Experiment gives unstrained CdS (wurtzite, P63mc) an electron mass of 0.208 m_e. We ran WC on zinc-blende CdS ((001)-plane biaxial strain: -1.2%) and found that its effective mass of electrons is 0.11 m_0.